DFT results

| Crystal | System | Method | Remark | Standard redox potential (vs. SHE) [V] |
|---|---|---|---|---|
| one-electron reduction of aqueous [WOCl2(OH)2(H2O)]⁻ to [WCl2(OH)4]²⁻ | - | ωB97M-V/C-PCM//B3LYP-D4 with no outer waters and a literature proton hydration energy | the same calculation in ωB97M-V/SMD missed its lab check | -1.22 |
| [TiF(OH)(H2O)4]²⁺, H⁺/[TiF(H2O)5]²⁺ couple in aqueous solution | - | r2SCAN-D4/SMD//B3LYP-D4 with no outer waters | the same calculation in ωB97M-V/SMD missed its lab check; the method's mean absolute error on like measurements is 0.26 V | 0.01 |
| 0/−1 couple [WOCl(OH)2(H2O)2]/[WCl(OH)4(H2O)]⁻ in water | - | PBE0-D3(BJ)/SMD//B3LYP-D4 with no outer waters and a literature proton hydration energy | the same calculation in ωB97M-V/SMD missed its lab check; the method's mean absolute error on like measurements is 0.38 V | -1.12 |
| aqueous half-reaction [Sn(C6H5O7)(OH)3]²⁻ + 2 H⁺ + 2 e⁻ → [Sn(C6H4O7)(H2O)]²⁻ + 2 H2O | ligand, in any protonation state: citrate | LC-ωPBE-D3(BJ)/SMD//B3LYP-D4 with no outer waters | the same calculation in ωB97M-V/SMD missed its lab check; the method's mean absolute error on like measurements is 0.44 V | 0.02 |
| [TiCl(OH)(H2O)4]²⁺, H⁺/[TiCl(H2O)5]²⁺ couple in aqueous solution | - | PBE0-D3(BJ)/SMD//B3LYP-D4 with 12 explicit outer waters | the method's mean absolute error on like measurements is 0.19 V | 0.16 |
| one-electron reduction of aqueous [WOF4(H2O)]⁻ to [WF4(OH)2]²⁻ | - | r2SCAN-D4/SMD//B3LYP-D4 with no outer waters and a literature proton hydration energy | the same calculation in ωB97M-V/SMD missed its lab check; the method's mean absolute error on like measurements is 0.26 V | -1.61 |
| half-reaction [GeF2(OH)2(H2O)2](aq) + 2 e⁻ ⇌ [GeOF2]²⁻(aq) + 3 H2O | - | LC-ωPBE-D3(BJ)/SMD//B3LYP-D4 with no outer waters and a literature proton hydration energy | the same calculation in ωB97M-V/SMD missed its lab check; the method's mean absolute error on like measurements is 0.44 V | -0.93 |
| aqueous half-reaction [VO2F2]⁻ + H2O + e⁻ ⇌ [VOF2(OH)2]²⁻ | - | LC-ωPBE-D3(BJ)/SMD//B3LYP-D4 with no outer waters and a literature proton hydration energy | the same calculation in ωB97M-V/SMD missed its lab check; the method's mean absolute error on like measurements is 0.44 V | -0.22 |